The hydrogen-magnesium pair (H_i–Mg_Si) in 4H-SiC (P63mc) (4H polytype, charge 0, C1 but nearly Cs symmetry, local vibrational mode: the highest of 3, mainly a stretch of C-H) was studied in HSE06 at r2SCAN's lattice (remark: rough, as the stretch pulls hard on its neighbours), where its harmonic wavenumber (96-site cell, one k-point) equals 3158 cm-1. The band of the O-H stretch of OH bonded to two Al (the higher in wavenumber of 2 such; 3 modes per cell) at the reacting site before the step O-H* + SiMe3(NMe2) → O-SiMe3* + HNMe2 on hydroxylated α-Al2O3(0001) surface with 15.3 bridging OH groups per nm² (1.4 nm² cell) was studied in r2SCAN+rVV10 (remark: such values missed their lab check in r2SCAN+rVV10), where its harmonic wavenumber (intensity-weighted mean) equals 3865 cm-1, its anharmonic wavenumber (Morse estimate) equals 3678 cm-1 and its harmonic wavenumber with D in place of H equals 2813 cm-1. The band of the Si-Cl stretch of Cl bonded to Si (one mode per cell) at the reacting site before the step H(g) + Cl* → HCl(g) (at a surface Si atom) on chlorine-terminated Si(001) 2×1 surface (2.4 nm² cell) was studied in PBEsol, where its harmonic wavenumber equals 540 cm-1. Within HSE06 at r2SCAN's lattice, the vacancy-oxygen pair (V_F–O_F) in alpha-CaF2 (charge 0, C2v symmetry, local vibrational mode: the highest of 3) is found to have a harmonic wavenumber of 511 cm-1. The band of the skeletal bend at N bonded to two C and Hf (mixed with the skeletal bend at Hf bonded to Ge and three N; N-C stretch of CH3 bonded to N; the highest in wavenumber of 3 such; one mode per cell) at the reacting site after the step Ge-H* + Hf(NEtMe)4 → Ge-Hf(NEtMe)3* + HNEtMe on Ge(100)-(2×1), with one H on each dimer atom (1.3 nm² cell) was studied in PBEsol (remark: the product may have lower forms), where its harmonic wavenumber equals 1135 cm-1. The hydrogen-nitrogen pair (H_i–N_O) in cubic Sc2O3 (charge 0, C1 symmetry, local vibrational mode: the 2nd highest of 2, a bend or wag of H across its bond to N) was studied in HSE06 at r2SCAN's lattice, where its harmonic wavenumber equals 949 cm-1. The carbon-carbon pair (C_O–C_O) in monoclinic ZrO2 (charge +4, at a 3-fold site of O, C1 symmetry, local vibrational mode: the 3rd highest of 3) was studied in HSE06 at r2SCAN's lattice (remark: its lab check passed, but had no case like this), where its harmonic wavenumber equals 980 cm-1. The hydrogen-vacancy pair (H_i–V_O) in monoclinic InGaZnO4 (P2/m) (Ga and Zn ordered in rows, charge +1, Cs symmetry, local vibrational mode: the 3rd highest of 3) was studied in HSE06 at r2SCAN's lattice, where its harmonic wavenumber (84-site cell, one k-point) equals 860 cm-1. Within r2SCAN+rVV10, the band of the antisymmetric Si-O stretch of O bonded to C and Si (mixed with the skeletal bend at Si bonded to C and three O; one mode per cell) at the reacting site after the step O-H* + SiPh(OMe)3 → O-SiPh(OMe)2* + MeOH on amorphous SiO2 with 4.1 OH per nm² (1.5 nm² cell) (remark: such values missed their lab check in r2SCAN+rVV10; one small patch, and a learned potential made the glass; the product may have lower forms) is found to have a harmonic wavenumber of 843 cm-1 and a harmonic wavenumber with D in place of H of 804 cm-1. gaseous HONO⁻ (doublet, anion of: nitrous acid) was studied in ωB97X-D3(BJ), where its harmonic wavenumber (mode 1 of 6 in ascending order) equals 316 cm-1, its harmonic wavenumber (mode 2 of 6 in ascending order) equals 352 cm-1, its harmonic wavenumber (mode 3 of 6 in ascending order) equals 650 cm-1, its harmonic wavenumber (mode 4 of 6 in ascending order) equals 1152 cm-1, its harmonic wavenumber (mode 5 of 6 in ascending order) equals 1442 cm-1 and its harmonic wavenumber (mode 6 of 6 in ascending order) equals 3765 cm-1. The band of the C-H stretch of CH3 bonded to N (the higher in wavenumber of 2 such; 2 modes per cell) at the reacting site after the step N-H* + SiMe2(NMe2)2 → N-SiMe2(NMe2)* + HNMe2 on β-Si3N4(0001) with NH2 and NH coverages of 6.0 and 6.0 nm⁻² (1.5 nm² cell) was studied in rev-vdW-DF2 (remark: such values missed their lab check in r2SCAN+rVV10; the product may have lower forms), where its harmonic wavenumber (intensity-weighted mean) equals 2903 cm-1. gaseous BaI2 (name: barium diiodide) was studied in ωB97X-D3(BJ), where its harmonic wavenumber (mode 1 of 3 in ascending order) equals 22 cm-1, its harmonic wavenumber (mode 2 of 3 in ascending order) equals 146 cm-1 and its harmonic wavenumber (mode 3 of 3 in ascending order) equals 189 cm-1.